Ta/Mo(110) (single adatom, 3% biaxial tensile strain) by RPBE (remark: not checked against measurements) → lowest hopping diffusion barrier 0.544 eV
calcium- and niobium-codoped wurtzite GaN, with 16.7% and 8.33% of cation sites occupied, respectively, stress-free, one quasi-random Ga36Ca8Nb4N48 cell, uniform polarization reversal through the layered hexagonal structure by HSE06 on r²SCAN+rVV10 geometries → calculated VBM–CBM gap (at the transition state) 2.0 eV
monoclinic (P21/c) Hf0.5Zr0.5O2 with Sc on 3.12% of cation sites and F on 1.56% of anion sites, stress-free, one quasi-random Zr16Hf15ScO63F cell by DFT-LDA (remark: not checked against measurements) → one third of the trace of the optical dielectric tensor 5.10
m-phase HfO2 (P21/c) containing lanthanum at 3.12% and vanadium at 3.12% of all cations, stress-free, one quasi-random Hf30LaVO64 cell by HSE06 on r²SCAN+rVV10 geometries (remark: not checked against measurements) → ΔE_HOMO relative to the polar Pca2_1 phase, aligned at the anions -0.06 eV, ΔE_CBM vs polar Pca21 phase (anion alignment) -0.19 eV
amorphous InZnO_x (In/Zn = 1/3), O atom (bonded to 4 Zn; 3.81 Å from the defect) at an O vacancy holding two H (charge 0; as two H on metals; the missing O was bonded to 1 In and 3 Zn; nearest metals In at 2.0 Å, Zn at 2.1 Å, Zn at 2.1 Å, Zn at 2.3 Å and In at 3.3 Å) by HSE06 on r²SCAN geometries (remark: such values missed their lab check; a learned potential made the glass) → ¹⁷O quadrupolar coupling constant C_Q 1.62 MHz
monoclinic gallium sesquioxide, Li–Be complex (LiGa–BeGa), charge -2, spin 1/2, on the Ga site with 4 O at a mean 1.84 Å and the Ga site with 6 O at a mean 2.00 Å, about C1 symmetry, nucleus: Ga with 4 O at 1.81 to 1.86 Å, 3.37 Å from the atom with the most spin by r²SCAN on HSE06 geometries (remark: the isotropic part lacks core polarization; in a test radical the isotropic part was over 25% off the all-electron value) → ⁶⁹Ga isotropic hyperfine coupling -10.2 MHz, anisotropic part (A∥ − a_iso)/2 of the ⁶⁹Ga hyperfine interaction 0.52 MHz
elemental silicon, F–Pt complex (F_i–Pt_Si), net spin 1 μB at charge 0 and 0 μB at charge -1, in a metastable form at charge -1 by r²SCAN (remark: one charge would lose its carrier to a band) → ΔQ (0/-1) 2.00 amu^½ Å, max. atomic displacement, 0/-1 0.10 angstrom
α-cristobalite SiO2(101) with 4.9 single silanols per nm², Mo atom (in C8H19MoN2S; bonded to 2 N and S, and to O of the surface) of the adsorbed product of the step O-Mo(NtBu)2(NMe2)* + H2S → O-Mo(NtBu)2(SH)* + HNMe2 (earlier: Mo(NtBu)2(NMe2)2 binds at O-H and loses NMe2 as HNMe2), coverage 0.61 per nm² by r²SCAN ΔSCF on r²SCAN+rVV10 geometries (remark: its lab check passed, but had no case like this; its calibration, in a metal, may not carry over; the product may have lower forms; less sure for a transition metal in a compound) → Mo 3d5/2 binding energy (referenced to the vacuum level of the adsorbate-free surface, calibrated to one measured line) 236.26 eV
step N2H4* + F* → NH2NH* + HF* on Ir(211) with a preadsorbed F coverage of 12.8 nm⁻², 1.09 nm² cell by harmonic transition-state theory on rev-vdW-DF2 (remark: this method missed its lab check on clean surfaces' barriers; the layer rearranges into a higher form than its reference, and a lower one may exist) → base-10 logarithm of the per-site forward rate constant in s⁻¹ at 200 °C and unit coverages 1.4, base-10 logarithm of the per-site forward rate constant in s⁻¹ at 300 °C and unit coverages 3.5, base-10 logarithm of the per-site forward rate constant in s⁻¹ at 400 °C and unit coverages 5.0
cerium-doped R3m InGaZnO4 with a dopant concentration of 1.4×10²¹ cm⁻³ (11.1% of the indium sites), crystal with Ga and Zn in separate layers, periodic array of neutral dopants, at the undoped r2SCAN lattice, no spin-orbit coupling by HSE06 on r²SCAN geometries (remark: not checked against measurements; other states lie between the host-like edges) → calculated eigenvalue gap between occupied and empty bands of the doped system on the k-mesh used 0.134 eV
amorphous In-Ga-Zn oxide (In:Ga:Zn = 5:1:6), In atom (with a share of the trapped electrons; neighbours O at 2.18, 2.18, 2.20, 2.20 and 2.47 Å; nearest metal In at 2.89 Å; 1.91 Å from the defect) at an O vacancy (charge 0; the missing O was bonded to 2 In and 2 Zn; nearest metals In at 1.6 Å, In at 1.9 Å, Zn at 2.3 Å, Zn at 2.7 Å and Zn at 2.9 Å) by HSE06 on r²SCAN geometries (remark: such values missed their lab check, which had only other elements; a learned potential made the glass) → ¹¹⁵In quadrupolar coupling constant C_Q 136 MHz, η_Q 0.61
single Sn adatom at an A step (with a square microfacet) of Ni(111) by transition-state theory on RPBE (remark: the same calculation in r2SCAN+rVV10 missed its lab check on barriers) → single-path rate of adatom descent at the step via the hopping mechanism at 25 °C 130000 s⁻¹, single-path rate of adatom descent at the step via the hopping mechanism at 100 °C 3.3e+06 s⁻¹, single-path rate of adatom descent at the step via the hopping mechanism at 250 °C 1.2e+08 s⁻¹, single-path rate of adatom descent at the step via the hopping mechanism at 400 °C 9.4e+08 s⁻¹